DFT results

At the DFT (PBEsol) level, Co2AgCu (No. 160) (-1% isotropic strain within the (0001) plane) shows a strain perpendicular to the (0001) plane of 0.699 %.
At the DFT (PBE) level, GaB5N5P (P3m1) (-1.2% biaxial strain in the (0001) plane) shows a strain perpendicular to the (0001) plane of 0.293 %.
According to rev-vdW-DF2, CdGe2I6 (No. 164) (+3% isotropic strain within the (0001) plane) has a strain perpendicular to the (0001) plane of -2.205 %.
According to PBE+D3(BJ), Ti2S3Te (No. 156) (-1% isotropic strain within the (0001) plane) has a strain perpendicular to the (0001) plane of 0.390 %.
At the DFT (PBE) level, ScInGa2O6 (No. 146) (+1.6% isotropic strain within the (0001) plane) shows a strain perpendicular to the (0001) plane of -1.340 %.
According to DFT (PBEsol), Au6CdZrSe6 (No. 146) (-0.75% isotropic strain within the (0001) plane) has a strain perpendicular to the (0001) plane of 0.535 %.
According to DFT (PBE), Ge2BiSb3Te8 (No. 160) (+0.5% isotropic strain within the (0001) plane) has a strain perpendicular to the (0001) plane of -0.548 %.
According to DFT (PBE), Hf3NbN4 (No. 166) (-1% isotropic strain within the (0001) plane) has a strain perpendicular to the (0001) plane of 0.932 %.
At the DFT (PBEsol) level, InCu3O2 (No. 166) (-1.6% isotropic strain within the (0001) plane) shows a strain perpendicular to the (0001) plane of 1.830 %.
According to PBE+D3(BJ), InGaSSe (R3m) (-1.6% biaxial strain in the (0001) plane) has a strain perpendicular to the (0001) plane of 1.010 %.
According to r2SCAN meta-GGA, Cd2HgZnS4 (P3m1) (-1.6% biaxial strain in the (0001) plane) has a strain perpendicular to the (0001) plane of 1.336 %.
According to PBE+D3(BJ), Se (No. 152) (+1.5% isotropic strain within the (0001) plane) has a strain perpendicular to the (0001) plane of -0.768 %.
At the DFT (PBE) level, Si6CGe5 (No. 156) (+1.6% isotropic strain within the (0001) plane) shows a strain perpendicular to the (0001) plane of -0.581 %.
At the DFT (PBEsol) level, TaCo3 (No. 166) (+1.2% isotropic strain within the (0001) plane) shows a strain perpendicular to the (0001) plane of -0.768 %.
According to DFT (PBE), MgScAlO4 (No. 160) (+1% isotropic strain within the (0001) plane) has a strain perpendicular to the (0001) plane of -0.852 %.
According to PBE+D3(BJ), NbSSe (No. 160) (-0.8% isotropic strain within the (0001) plane) has a strain perpendicular to the (0001) plane of 0.185 %.
At the DFT (PBE) level, TaNbC2 (No. 187) (-0.75% isotropic strain within the (0001) plane) shows a strain perpendicular to the (0001) plane of 0.269 %.
At the r2SCAN meta-GGA level, SrCu4As2 (No. 166) (-2% isotropic strain within the (0001) plane) shows a strain perpendicular to the (0001) plane of 1.380 %.
According to DFT (PBEsol), SnSi2Ge3 (No. 156) (+3% isotropic strain within the (0001) plane) has a strain perpendicular to the (0001) plane of -1.184 %.
At the DFT (PBE) level, MnRuAs (No. 189) (-1% isotropic strain within the (0001) plane) shows a strain perpendicular to the (0001) plane of 1.059 %.
According to DFT (PBE), Sc2InGaO6 (No. 146) (+0.5% isotropic strain within the (0001) plane) has a strain perpendicular to the (0001) plane of -0.444 %.
At the DFT (PBEsol) level, CoZnO2 (No. 156) (-2.4% isotropic strain within the (0001) plane) shows a strain perpendicular to the (0001) plane of 2.436 %.
According to rev-vdW-DF2, Pb2Si3C4Ge (No. 156) (+0.75% isotropic strain within the (0001) plane) has a strain perpendicular to the (0001) plane of -0.060 %.
According to PBE+D3(BJ), Ga2TeSe (No. 187) (+2.4% isotropic strain within the (0001) plane) has a strain perpendicular to the (0001) plane of -1.974 %.